Calculations on O vacancy with 2 added H atoms near the amorphous La2O3/amorphous SiO2 interface (6.0 Å into the amorphous SiO2 from interface 1) with TASK (remark: one site in one model; one charge is only metastable; the passivant doesn't stay bonded at the defect; includes a wider rearrangement of the stack; an unsure charge correction; the same calculation in HSE06 missed its lab check) yield a thermodynamic charge-state transition energy (+4/0) measured from the valence band top of amorphous La2O3 of -0.11 eV.